Simulation summary

- Ce<sub>5</sub>AgSn<sub>3</sub> [P6<sub>3</sub>/mcm]: r2SCAN mean Bader effective charge Q<sub>B</sub> of Ce 1.19 e, mean Bader effective charge Q<sub>B</sub> of Ag -0.77 e, mean Bader effective charge Q<sub>B</sub> of Sn -1.72 e
- Ac2PuO6 [Pnnm]: r2SCAN ΔE<sub>f</sub> -3.26 eV per atom
- CeH2Cl [No. 164]: r2SCAN+rVV10 magnetization M 0.25 μB/atom
- C<sub>8</sub>H<sub>20</sub>Cu<sub>3</sub>N<sub>2</sub>O<sub>14</sub>P<sub>4</sub> [P-1]: r2SCAN+rVV10 pressure coefficient of the band gap dE_g/dP -17.0 meV/GPa, calculated band gap volume deformation potential 0.53 eV, calculated slope of the minimum direct gap vs. ln(V/V<sub>0</sub>) 0.70 eV, normalized volume derivative of the magnetic moment, (V/M)(dM/dV) 0.02, bulk modulus (K) 31.2 GPa
- Sc<sub>8</sub>Ag [I4/mmm]: r2SCAN density of states at the Fermi level 1.03 per eV per atom
- BaSrMg<sub>2</sub>F<sub>8</sub> [I-4]: r2SCAN pressure coefficient of the band gap dE_g/dP 67.2 meV/GPa, calculated band gap volume deformation potential -4.08 eV, calculated slope of the minimum direct gap vs. ln(V/V<sub>0</sub>) -4.54 eV, bulk modulus (K) 60.6 GPa
- K3Tl2PaSe6 [C2/m]: r2SCAN+rVV10 number of 5f electrons per protactinium atom in filled states 1.6, band center ε_5f − E<sub>F</sub> of occupied Pa states -1.48 eV, number of 4p electrons per selenium atom in filled states 4.6, band center ε_4p − E<sub>F</sub> of occupied Se states -1.99 eV
- La<sub>3</sub>Ni<sub>2</sub>Cu<sub>3</sub> [Cmcm]: r2SCAN ρλ figure of merit along the worst transport axis 32.7 ×10⁻¹⁶ Ω m²